| Compound | Space group | Method | Elastic constant (C44) [GPa] | Elastic constant (C55) [GPa] | Elastic constant (C66) [GPa] | Elastic constant (C15) [GPa] | Elastic constant (C25) [GPa] | Elastic constant (C35) [GPa] |
|---|---|---|---|---|---|---|---|---|
| TlCuTc2O8 | C2/m | r2SCAN meta-GGA | 15.1 | 12.3 | 14.3 | -9.4 | -2.7 | -4.1 |